Q: What does RPBE ΔSCF on r2SCAN+rVV10 geometries give for an O atom (bonded to C, and to Ru of the surface; one of 2 alike) of intact adsorbed CO2 on adsorbate-free Ru(0001) (surface coverage 0.99 nm⁻²)?
A: The Fermi-referenced O 1s XPS binding energy calibrated to a single measured peak is 530.30 eV.

Q: What does HSE06 ΔSCF on r2SCAN+rVV10 geometries give for a surface O atom (bonded to 2 Al, and to Si of the adsorbate; accepting an H bond from O; 0.1 Å above the adsorbate-free surface's top heavy atom) beside the adsorbed product of the step O-H* + SiH2Cl2 → O-SiH2Cl* + HCl on hydroxylated α-Al2O3(0001), with 15.3 bridging OH per nm² (coverage 0.73 per nm²) (remark: its lab check passed, but had no case like this; the product may have lower forms)?
A: The BE(O 1s) relative to E_vac of the surface prior to adsorption (single-line experimental calibration) is 535.41 eV and the ΔBE(O 1s) vs. the substrate peak is 1.26 eV.

Q: What does PBEsol ΔSCF on r2SCAN+rVV10 geometries give for a surface O atom (bonded to 2 Hf, and to C of the adsorbate; level with the adsorbate-free surface's top heavy atom) beside intact adsorbed acetic acid on bare monoclinic HfO2(001) (coverage 0.95 per nm²) (remark: its lab check passed, but had no case like this; the surface is metastable, as it has a lower form; at best metastable, as a reacted form is lower; a bond of the surface opens)?
A: The BE(O 1s) relative to E_vac of the surface prior to adsorption (single-line experimental calibration) is 537.44 eV and the ΔBE(O 1s) vs. the substrate peak is 1.25 eV.

Q: What does PBEsol ΔSCF on r2SCAN+rVV10 geometries give for an O atom (bonded to Mo, and to Zn of the surface) of intact adsorbed MoO2Cl2 on amorphous InGaZnO4 with 6.9 OH per nm² (coverage 0.86 per nm²) (remark: its lab check passed, but had no case like this; one small patch, and a learned potential made the glass; the surface is metastable, as it has a lower form; partly dissociated, with a bond stretched by over 18%; at best metastable, as a reacted form is lower; a bond of the surface opens)?
A: The BE(O 1s) relative to E_vac of the surface prior to adsorption (single-line experimental calibration) is 535.84 eV and the ΔBE(O 1s) vs. the substrate peak is 1.19 eV.

Q: What does HSE06 ΔSCF on r2SCAN+rVV10 geometries give for an O atom (in C5H2F6O2; bonded to H and C; donating an H bond to O) of reacted hexafluoroacetylacetone (enol) (turned into C6H5F6O2 (with CH3 from the slab, on Si)) on a-SiO2 with CH3 bonded to surface Si at 4.1 groups/nm² (surface coverage 0.69 nm⁻²) (remark: its lab check passed, but had no case like this; one small patch, and a learned potential made the glass; other products may be lower)?
A: The BE(O 1s) relative to E_vac of the surface prior to adsorption (single-line experimental calibration) is 538.56 eV and the ΔBE(O 1s) vs. the substrate peak is 1.28 eV.

Task: estimate the PBEsol ΔSCF on r2SCAN+rVV10 geometries result for a surface O atom (bonded to Zr, and to Zr of the adsorbate; 0.3 Å above the adsorbate-free surface's top heavy atom) beside the adsorbed product of the step (O)2Zr(C5H5)(NMe2)* + H2O → (O)2Zr(C5H5)(OH)* + HNMe2 (earlier: ZrCp(NMe2)3 binds at O-H and loses NMe2 as HNMe2, then the grafted group loses NMe2 as HNMe2 to another O-H) on hydroxylated m-ZrO2(-111) at a bridging OH coverage of 4.5 nm⁻² (surface coverage 0.75 nm⁻²) (remark: its lab check passed, but had no case like this; the product may have lower forms).
Answer: BE(O 1s) relative to E_vac of the surface prior to adsorption (single-line experimental calibration) 534.19 eV and ΔBE(O 1s) vs. the substrate peak -0.64 eV

Task: estimate the PBEsol ΔSCF on r2SCAN+rVV10 geometries result for an O atom (in O2; bonded to O, and to N of the surface) of reacted O3 (split into O (on Si) and O2 (on N and Si)) on bare β-Si3N4(0001) (coverage 0.67 per nm²) (remark: its lab check passed, but had no case like this; the surface is metastable, as it has a lower form; other products may be lower; less sure, as electrons probably drifted into a level that the hole pulls down).
Answer: BE(O 1s) relative to E_vac of the surface prior to adsorption (single-line experimental calibration) 538.72 eV

Q: What does HSE06 ΔSCF on r2SCAN+rVV10 geometries give for a surface O atom (bonded to H and 2 Zn; accepting an H bond from O; 0.1 Å above the adsorbate-free surface's top heavy atom) beside the adsorbed product of the step O-H* + Zr(NMe2)4 → O-Zr(NMe2)3* + HNMe2 on hydroxylated wurtzite ZnO(0001) (5.6 bridging OH/nm²) (surface coverage 0.92 nm⁻²) (remark: its lab check passed, but had no case like this; the slab has an unscreened polarization field; the slab's own field lowers the top's lines by roughly 0.2 eV against the substrate's; the product may have lower forms)?
A: The BE(O 1s) relative to E_vac of the surface prior to adsorption (single-line experimental calibration) is 534.58 eV and the ΔBE(O 1s) vs. the substrate peak is 1.46 eV.